Formula	Space group	Case	Functional	Remark	Result	observed
SrCu<sub>2</sub>O<sub>3</sub>	Cmmm, no. 65	-	DFT (r2SCAN)	-	electronic density of states near the Fermi level (within about 0.4 eV) 0.305 states/eV per atom	-
BiSbSe<sub>3</sub>	R3m, no. 160	-	SevenNet-l3i5+D3(BJ) (machine-learned potential)	without LO-TO splitting	highest-frequency Γ mode without LO–TO splitting 189 cm^-1	-
ordered In<sub>0.5</sub>Ga<sub>0.5</sub>Se	P3m1, no. 156	free-standing 2D crystal, 1 layer	PBE+D3	doubtful	E<sub>vac</sub> − E<sub>VBM</sub> 5.8 eV	-
alpha-plumbous oxide	-	free-standing 2D crystal, 3 layers	DFT (PBEsol)	-	conduction band minimum below the vacuum level 2.6 eV	-
ordered GaSb<sub>0.25</sub>As<sub>0.75</sub>	P-43m, no. 215	-	B3LYP	-	theoretical energy gap 1.1 eV	GaSb0.25As0.75 (alloy, F-43m): band gap = 1.08 eV (film, 300 K, photoemission)
B<sub>6</sub>P<sub>5</sub>N	P31m, no. 157	-	DFT (PBEsol)	-	cell volume per atom 10 Å³ per atom	-
ordered Ge<sub>2.5</sub>Si<sub>0.5</sub>C	P3m1, no. 156	-	r2SCAN+rVV10	-	electronic density of states near the Fermi level (within about 0.4 eV) 0.109 states/eV per atom	-
W<sub>2</sub>MoS<sub>6</sub>	Cm, no. 8	-	PBE+D3(BJ)	-	cell volume per atom 17 Å³ per atom	-
Bi<sub>2</sub>Sb<sub>2</sub>Se<sub>5</sub>S	-	free-standing 2D crystal	MACE-MPA-0 (machine-learned potential)	-	heat of formation -0.3 eV per atom	-
Mg6Sb2PAs	C2/m	-	PET-OMat-S (machine-learned potential)	-	compression modulus 44 GPa	-
ordered LiCl<sub>0.75</sub>Br<sub>0.25</sub>	C2/m, no. 12	(010) surface plane, 5.5 Å film	DFT (PBE)	-	conduction band minimum below the vacuum level 1.9 eV	-
monoclinic hafnium(IV) oxide	P2<sub>1</sub>/c, no. 14	nitrogen-for-oxygen substitution (3-fold site), 1 in 16	DFT (PBE)	-	net μ<sub>spin</sub> per cell 1 μ_B; maximum site-projected spin moment 0.586 μ_B	-